Formula, Symmetry, Case, Theory, Remark, Result, experiment
RhCu2Zn4, "I4/mmm, no. 139", on the lattice of RhPt2Zn4, HSE06, -, theoretical band gap 0.00 eV, -
HfZrCSe, "P-6m2, no. 187", on the lattice of HfZrCS, PBEsol, -, resistivity at 300 K 11.4 μΩ cm, -
RbZnSb, "F-43m, no. 216", -, LDA, -, lowest optical phonon at the zone centre (negative if imaginary) 113.9 cm⁻¹, -
K3HF2, P-3m1, -, PET-MAD-S 1.6 (machine-learned potential), -, shear modulus (Hill average) 17.71 GPa; Young's modulus (Hill average) 43.14 GPa; elastic constant C11 48.63 GPa; elastic constant C12 12.29 GPa; elastic constant C13 15.99 GPa; elastic constant C33 43.38 GPa, -
ordered Cs0.5Rb0.5Sr0.5Ca0.5As, "Pmm2, no. 25", -, r²SCAN, -, volume 38.4 Å³ per atom, -
ZrPt2SSe5, "P3m1, no. 156", +0.75% uniaxial strain along [0001], rVV10, without LO-TO splitting, highest zone-center phonon frequency 292 cm⁻¹, -
BaCuZnAl, "R3m, no. 160", -, PET-MAD-S 1.6 (machine-learned potential), -, formation energy -0.26 eV per atom, -
CdIn2SnO6, "R-3, no. 148", -, r²SCAN, doubtful: two programs disagree under PBEsol, hole mass (harmonic mean over directions) 1.689 m_e, -
Cs4BeSb2, "R-3m, no. 166", -, r2SCAN0, -, theoretical smallest direct gap 2.572 eV, -
ordered Ba0.5Sr0.5Zn2, "P6/mmm, no. 191", -, PBEsol, -, volume 25.4 Å³ per atom, -
LaRh3Al2, P6/mmm, -, PBEsol, without LO-TO splitting, highest zone-center phonon frequency 395 cm⁻¹, -
CaPdBi, F-43m, -, MS-B86bl, -, density of states within about 0.2 eV of the Fermi level 0.691 states/eV per atom; mean Fermi velocity 4.903 10⁵ m/s, -
LaNi4Zn, "Cmmm, no. 65", on the lattice of LaPd4Zn, HSE06, -, lowest optical phonon at the zone centre (negative if imaginary) 24.66 cm⁻¹, -
ordered Mg0.5Zn0.5Zr3O, "Fm-3m, no. 225", -, HSE12, -, theoretical band gap 0.00 eV, -
Ni3InSnSe2, "R-3m, no. 166", -, PBEsol+DMFT, -, largest lasting moment of a d shell in the paramagnet 0.065 μB; largest instantaneous moment of a d shell 0.979 μB; mass enhancement of the quasiparticles 1.231, -
TlHgRhI6, "P312, no. 149", -, revPBE0, without LO-TO splitting, highest zone-center phonon frequency 201 cm⁻¹, -
MgHgZn2Te4, P3m1, "-3% biaxial strain in the (0001) plane, other dimensions held", revTPSS, -, theoretical smallest direct gap 0.736 eV, -
Ni6GeAs, "P4/mmm, no. 123", -, PBEsol, -, resistivity at 300 K 28.0 μΩ cm, -
wurtzite ZnS, "P63mc, no. 186", +2.25% shear strain between [0001] and [11-20], HSE06, -, theoretical band gap 3.28 eV, "unstrained ZnS (2H, P63mc): band gap = 3.91 eV (2 K, gap at Gamma)"
K2InBiCl6, "R3, no. 146", -, r²SCAN, -, formation energy -1.58 eV per atom, -
W3V, "P4/mmm, no. 123", -, r²SCAN, -, mean Fermi velocity 7.176 10⁵ m/s; shear modulus (Hill average) 129.2 GPa; Young's modulus (Hill average) 337.6 GPa; elastic constant C11 453.0 GPa; elastic constant C12 226.1 GPa; elastic constant C13 192.8 GPa, -
YMoN3, Ama2, -, r²SCAN, -, lattice constant a 3.741 Å; lattice constant b 14.45 Å; lattice constant c 5.405 Å; density 5.157 g/cm³; mean distance to the nearest neighbour 1.943 Å; shortest distance from N to its first shell of neighbours 1.776 Å, -
cubic spinel Ge3N4, -, at 5 GPa, TM, -, volume 9.8 Å³ per atom, -
Cd6HfO8, "Fm-3m, no. 225", on the lattice of Ca6HfO8, r²SCAN, -, mean distance to the nearest neighbour 2.254 Å; mean distance from the Cd site to its 6 nearest neighbours 2.393 Å, -
MgVO2, "C2/m, no. 12", -1% uniaxial strain along [100], PBEsol+DMFT, -, largest lasting moment of a d shell in the paramagnet 2.879 μB; largest instantaneous moment of a d shell 2.960 μB, -
Au2AgZn, "C2/m, no. 12", -, PBEsol, -, bulk modulus 142 GPa, -
Cs2RbCl3, P-3m1, -, LDA, -, formation energy -2.34 eV per atom, -
MgH4O2I2, C2/m, -, SevenNet-l3i5 (machine-learned potential), without LO-TO splitting, highest zone-center phonon frequency 3384 cm⁻¹, -
MnFeZnAl3, "I4/mmm, no. 139", on the lattice of MnFeAgAl3, PBEsol+SOC, -, "density of states within about 0.4 eV of the Fermi level 0.767 states/eV per atom; largest spin moment on one atom 1.945 μB; largest orbital moment on one atom, in size 0.033 μB", -
A15 V3Ge, "Pm-3n, no. 223", +2.4% shear strain between [001] and [110], PBEsol+DMFT, -, largest lasting moment of a d shell in the paramagnet 0.321 μB; largest instantaneous moment of a d shell 1.889 μB; mass enhancement of the quasiparticles 1.328, -
MoPt4, "I4/m, no. 87", -, MACE-MPA-0 (machine-learned potential), -, volume 15.5 Å³ per atom, -
YGe2NbO8, "I-4m2, no. 119", -, LDA, -, hole mass (harmonic mean over directions) 2.530 m_e, -